DFT results

Na3AlSe3 (P21/c) by HSE06 => calculated least direct gap 3.68 eV